First-principles data

Calculations on the ion-pair channel e⁻ + CF3CH2OH(g) → CF3CH2⁺(g, rearranged) + OH⁻(g) + e⁻ (parent molecule: 2,2,2-trifluoroethanol) with PBE0-D3(BJ)//ωB97X-D3(BJ) (remark: not checked against measurements) yield a thermochemical threshold energy at 0 K of 11.28 eV.
Calculations on the gas-phase ion-pair formation e⁻ + C3F3 → CF2C⁻ + CF⁺ + e⁻ (parent molecule: trifluoropropargyl radical) with CCSD(T)//ωB97X-D3(BJ) (remark: not checked against measurements) yield a thermochemical threshold energy at 0 K of 11.97 eV.
Calculations on the gas-phase dissociative ionization e⁻ + Ni(EtCp)F → NiF + EtCp⁺ + 2 e⁻ with r2SCAN-D4//ωB97X-D3(BJ) (remark: not checked against measurements; an electronic state is unsure; a ground state's spin is unsure) yield a thermochemical threshold energy at 0 K of 11.61 eV.
With r2SCAN-D4//ωB97X-D3(BJ), we obtain for the gas-phase electron-impact dissociative ionization POF2 + e⁻ → F⁺ + POF + 2e⁻ (remark: not checked against measurements) a thermochemical threshold energy at 0 K of 21.05 eV.
With PBE0-D3(BJ)//ωB97X-D3(BJ), we obtain for the gas-phase DI process e⁻ + TaCl3(OH) → 2e⁻ + TaCl3⁺ + OH (remark: not checked against measurements) a thermochemical threshold energy at 0 K of 12.36 eV.
Calculations on the gas-phase dissociative electron attachment e⁻ + GeHMeCl → GeHMe⁻ + Cl with CCSD(T)//ωB97X-D3(BJ) (remark: not checked against measurements) yield a thermochemical threshold energy at 0 K of 2.28 eV.
Calculations on the gas-phase dissociative electron attachment e⁻ + GeMe4 → GeMe3⁻ + CH3 with r2SCAN-D4//ωB97X-D3(BJ) (remark: not checked against measurements) yield a thermochemical threshold energy at 0 K of 2.04 eV.
With r2SCAN-D4//ωB97X-D3(BJ), we obtain for the gas-phase ion-pair formation e⁻ + TiCl(NMe2) → TiCl⁺ + NMe2⁻ + e⁻ (remark: not checked against measurements) a thermochemical threshold energy at 0 K of 10.28 eV.
With PBE0-D3(BJ)//ωB97X-D3(BJ), we obtain for the gas-phase ion-pair formation e⁻ + tBuCOOH → (CH3)3CCO2⁺ (as loosely held pieces) + H⁻ + e⁻ (parent molecule: pivalic acid) (remark: not checked against measurements) a thermochemical threshold energy at 0 K of 9.59 eV.
Calculations on the electron-induced ion-pair dissociation of gaseous SeH(NH2) into NH2⁺ and SeH⁻ with ωB97M-V//ωB97X-D3(BJ) (remark: not checked against measurements) yield a thermochemical threshold energy at 0 K of 11.36 eV.
Calculations on the gas-phase electron-impact dissociative ionization WH2Cl2 + e⁻ → H⁺ + WHCl2 + 2e⁻ with ωB97M-V//ωB97X-D3(BJ) (remark: not checked against measurements) yield a thermochemical threshold energy at 0 K of 16.37 eV.
With CCSD(T)//ωB97X-D3(BJ), we obtain for the gas-phase dissociative electron attachment e⁻ + MoCpMe → MoMe + Cp⁻ (remark: not checked against measurements; some of this molecule's thresholds have a large triples correction) a thermochemical threshold energy at 0 K of 1.66 eV.
Calculations on the gas-phase dissociative ionization e⁻ + TMDSO → (CH3)2SiHOSi(CH3)2⁺ + H + 2 e⁻ (parent molecule: 1,1,3,3-tetramethyldisiloxane) with ωB97M-V//ωB97X-D3(BJ) (remark: not checked against measurements) yield a thermochemical threshold energy at 0 K of 9.75 eV.
Calculations on the RhF2⁺ + Cl + 2e⁻ channel in electron ionization of gaseous RhF2Cl with CCSD(T)//ωB97X-D3(BJ) (remark: not checked against measurements) yield a thermochemical threshold energy at 0 K of 12.80 eV.
With PBE0-D3(BJ)//ωB97X-D3(BJ), we obtain for the gas-phase ion-pair formation e⁻ + SiF4(NHMe2) → SiF3(NHMe2)⁺ + F⁻ + e⁻ (remark: not checked against measurements) a thermochemical threshold energy at 0 K of 8.46 eV.
With CCSD(T)//ωB97X-D3(BJ), we obtain for the gas-phase ion-pair formation e⁻ + SiH(NCO) → SiH⁺ + NCO⁻ + e⁻ (remark: not checked against measurements) a thermochemical threshold energy at 0 K of 9.03 eV.
With CCSD(T)//ωB97X-D3(BJ), we obtain for the gas-phase electron-impact dissociative ionization SiCl2(CO) + e⁻ → Cl⁺ + SiCl(CO) + 2e⁻ (remark: not checked against measurements) a thermochemical threshold energy at 0 K of 16.78 eV.
Calculations on the gas-phase dissociative ionization e⁻ + WOCl4(OMe2) → WCl4(OMe2)⁺ + O + 2 e⁻ with r2SCAN-D4//ωB97X-D3(BJ) (remark: not checked against measurements) yield a thermochemical threshold energy at 0 K of 13.51 eV.
Calculations on electron-impact ion-pair formation from gas-phase VO(OH) giving V(OH)⁺ and O⁻ with CCSD(T)//ωB97X-D3(BJ) (remark: not checked against measurements; some of this molecule's thresholds have a large triples correction) yield a thermochemical threshold energy at 0 K of 12.08 eV.
Calculations on the gas-phase dissociative ionization e⁻ + RuCpH → RuCp + H⁺ + 2 e⁻ with PBE0-D3(BJ)//ωB97X-D3(BJ) (remark: not checked against measurements) yield a thermochemical threshold energy at 0 K of 16.71 eV.
Calculations on the dissociative attachment of a free electron to ReO(NH2) (gas phase, products Re(NH2)⁻ and O) with PBE0-D3(BJ)//ωB97X-D3(BJ) (remark: not checked against measurements; a structure keeps a stray imaginary mode) yield a thermochemical threshold energy at 0 K of 6.05 eV.
Calculations on the gas-phase ion-pair formation e⁻ + InF3(PMe3) → InF3⁻ + PMe3⁺ + e⁻ with r2SCAN-D4//ωB97X-D3(BJ) (remark: not checked against measurements) yield a thermochemical threshold energy at 0 K of 6.63 eV.
With r2SCAN-D4//ωB97X-D3(BJ), we obtain for the gas-phase dissociative ionization e⁻ + Ru(CO)4(NMe3) → Ru(CO)4⁺ + NMe3 + 2 e⁻ (remark: not checked against measurements) a thermochemical threshold energy at 0 K of 8.82 eV.
With ωB97M-V//ωB97X-D3(BJ), we obtain for the gas-phase dissociative ionization e⁻ + TiMeCl2 → TiCl2 + CH3⁺ + 2 e⁻ (remark: not checked against measurements) a thermochemical threshold energy at 0 K of 12.21 eV.